First-principles data

When a Ga vacancy with added 2 H near the interface of SiO2 on the polar faces of GaN (3.3 Å deep in GaN, interface 1, Ga-face (0001) GaN/SiO<sub>2</sub>) is calculated with r2SCAN (remark: one site in one model; the defect moves or rebonds away from this site; not checked against measurements), the energy gained on binding 2 isolated hydrogen atoms, Fermi level at the VBM of GaN is 8.87 eV.

When an interstitial Pd atom (Pd<sub>i</sub>) in dinickel silicide (Ni<sub>2</sub>Si) (space group Pnma) is calculated with PBEsol on r2SCAN geometries (remark: not checked against measurements; it pushes an atom of Ni off its site), the solution energy of Pd relative to bulk Pd is 3.18 eV.

We ran r2SCAN+rVV10 on H-terminated Ge(111) (one H per top Ge atom) with 1.6 HCl per nm² adsorbed (surface unit cell of 1.25 nm²) (remark: a rebuilt layer, which a real surface needn't reach) and found that its ⟨q<sub>Bader</sub>⟩, added Cl, CN_H = 1 is -0.37 e and its mean length of the Cl-H bonds formed by added Cl with H coordination number 1 is 1.297 Å.

When the reaction Zn-O + HCl → Zn-Cl + H-O of one molecule with one Zn-O bond in vitreous ZnSnO<sub>3</sub> (one representative bond, r = 2.1 Å, attacked atom Zn (neighbors O ×6), leaving atom O (neighbors Zn ×3, Sn ×1, angles to the bond 89°/107°/148°)) is calculated with PBE0-D3(BJ) on r2SCAN+rVV10 geometries (remark: a learned potential made the glass), the computed band gap at Γ of the host cell before the molecule is added is 3.13 eV.

We ran r2SCAN+rVV10 on the reaction F* + H* → HF(g) (recombinative desorption) at the two atoms of one dimer (Ge-F and Sn-H) on otherwise Cl-covered Ge(001)-2×1 (2.56 nm² cell) (remark: this method missed its lab check on barriers) and found that its activation energy barrier (E<sub>a</sub>) is 1.60 eV and its ΔE‡_rev (adsorbed products) is 1.03 eV.

When Cl on O's site next to F on O's site in alpha-Al2O3 (space group R-3c) (charge -2, atom: Cl with 4 Al at 2.19 to 2.48 Å, 1 F at 2.34 Å and 5 O at 2.69 to 2.71 Å, part of the defect) is calculated with HSE06 ΔSCF on r2SCAN geometries (remark: such values missed their lab check, which had only other elements), the Cl 2p core-level shift with respect to Cl_O in the +1 charge state is -2.19 eV.

We ran r2SCAN on C on N's site next to Zr on Al's site in wurtzite AlN (space group P63mc) (in its lowest form at each charge) (remark: not checked against measurements) and found that its algebraically smallest eigenvalue of P<sub>ij</sub>, the elastic dipole tensor, in the -1 charge state with E<sub>F</sub> at the valence-band edge (positive if the crystal expands) is 4.4 eV, its elastic dipole tensor, middle principal component, q = -1, E<sub>F</sub> at VBM, positive if the defect expands the lattice is 23.5 eV and its largest eigenvalue of the defect force-dipole tensor at charge -1, with the Fermi level at the valence band edge (positive when the defect expands the lattice) is 27.1 eV.

When the aqueous cleavage of the Si-O bond of Si(OH)F2-OSiH3 (a cluster model of SiO2) by water (1 further explicit water, in pure water, an alternative to the lowest path found, associative path) is calculated with ωB97M-V/SMD//B3LYP-D4 (remark: this method missed its lab check), the free energy of activation ΔG<sub>act</sub> (25 °C, max. rise from reactants or any prior minimum) is 67.0 kJ/mol.

When cyclo[CCCH<sub>2</sub>CHCHCHCHCH]_ads → cyclo[CCCH<sub>2</sub>CHCCHCHCH]_ads + H_ads at the rhodium (100) surface is calculated with rev-vdW-DF2 (remark: not checked against measurements), the reaction energy for separately adsorbed reactants and products is 0.03 eV.

We ran r2SCAN+rVV10 on the reaction Si-CH3 + HBr → Si-Br + CH4 of one molecule with one Si-CH3 bond in methylated silica glass (SiCOH) with equal numbers of methyl groups and Si atoms (simulation cell Si<sub>22</sub>C<sub>22</sub>O<sub>33</sub>H<sub>66</sub>) (after reaction at one Si–C bond (1.84 Å) chosen for its low-lying transition state, where the attacked Si had 3 O and 1 C neighbors and the leaving C had 3 H and 1 Si, at 111°, 111° and 112° to the bond) (remark: the glass is a bond-switching model) and found that its net Bader charge of the silicon atom under attack is 3.13 e and its q<sub>Bader</sub>(Br of the molecule) is -0.70 e.

When the reaction HI* → H* + I* on Ru(0001) precovered with 1.9 (EtCp) per nm² (1.59 nm² cell) is calculated with rev-vdW-DF2 (remark: this method missed its lab check on clean surfaces' barriers), the energy barrier for the surface reaction from the adsorbed initial state is 0.14 eV and the reverse activation energy relative to the separately adsorbed products is 2.50 eV.

When a short-circuited TiN(111)/Al<sub>0.67</sub>Sc<sub>0.33</sub>N(0001)/TiN(111) capacitor with a wurtzite film and Ti-terminated electrodes (8 cation planes thick, ordered alloy with zigzag chains of the rarer cation, rock-salt TiN strained to fit the film, single domain, with Al in place of the metal of the electrode's first plane at its top interface, polarized toward the top interface) is calculated with PBEsol on r2SCAN+rVV10 geometries (remark: the same calculation in HSE06 missed its lab check; the electrode is strained by up to 5.6%), the n-type Schottky barrier with polarisation pointing away from the interface is 0.49 eV, the electron SBH at the interface on the head side of the polarization vector is 1.32 eV, the Φ<sub>p</sub> (P pointing away from the interface) is 2.40 eV and the hole Schottky barrier height with polarization pointing toward the interface is 1.57 eV.

When an O atom (neighbours Zn at 1.88 Å (which has 3 O), Zn at 2.03 Å (4 O), Zn at 2.03 Å (5 O), In at 2.15 Å (6 O)) in amorphous In-Zn mixed oxide with a molar In-to-Zn ratio of 1:5 (no defects, quench #6, broadening = 1 eV, energy calibrated to expt. ZnO peak) is calculated with LAK with a full core hole on r2SCAN geometries (remark: not checked against measurements; a learned potential made the glass), the absolute height of the 1st of 3 peaks in the oxygen K-edge absorption spectrum is 0.80 Mb, the σ<sub>abs</sub> at O K-edge peak 2 of 3 is 0.78 Mb and the O K-edge XANES peak cross-section (peak 3 of 3) is 0.53 Mb.

When the reaction N-H* + AlMeCl2 → N-AlCl2* + CH4 (first ligand exchange) on (0001) surface of β-Si<sub>3</sub>N<sub>4</sub> covered with NH<sub>2</sub> (6.0 nm⁻²) and NH (6.0 nm⁻²) (1.50 nm² surface cell) is calculated with r2SCAN+rVV10 (remark: not checked against measurements), the pre-reaction adsorption energy (negative = energetically favorable) is -2.10 eV, the energy of the separated products relative to the separated reactants is -1.33 eV, the energy of reaction ΔE<sub>r</sub> at the most favourable site studied (reactants and products both separated) is -2.51 eV, the net energy change for adsorption plus surface reaction, starting from separated reactants and excluding product desorption is -1.52 eV and the E<sub>des</sub> of the gas-phase product is 0.19 eV.

We ran r2SCAN+rVV10//rev-vdW-DF2 on the decomposition of SiH<sub>2</sub>I<sub>2</sub>* into SiHI<sub>2</sub>* and H* over Si-terminated C54 TiSi<sub>2</sub>(111) with N(CH<sub>3</sub>)<sub>2</sub> preadsorbed at 3.7 × 10¹⁴ cm⁻² (1.36 nm² surface supercell) (remark: not checked against measurements; it may split as it lands; the layer rearranges into a higher form than its reference, and a lower one may exist) and found that its reaction energy for separately adsorbed reactants and products is -0.46 eV.

We ran r2SCAN on HSE06 geometries on the Ga–H complex (Ga<sub>Si</sub>–H<sub>i</sub>) in 4H-silicon carbide (4H polytype, charge -1, spin 1/2, on the quasi-cubic site of Si, about Cs symmetry, nucleus: Si with 4 C at 1.89 to 1.91 Å and 1 H at 2.00 Å, 2.0 Å from the atom with the most spin) (remark: this charge is never the stable one) and found that its spin-up minus spin-down electron count in the atom's Voronoi cell is 0.014 electrons.